First-principles data

With HSE06-D3//r²SCAN+rVV10, we obtain for SiMe2(NMe2)2 adsorbed on amorphous SiO2 with 4.1 F per nm² (coverage 0.69 per nm², intact) (remark: not checked against measurements; one small patch, and a learned potential made the glass; the surface is metastable, as it has a lower form) an electronic adsorption energy ΔE_ads, exothermic negative of -0.78 eV.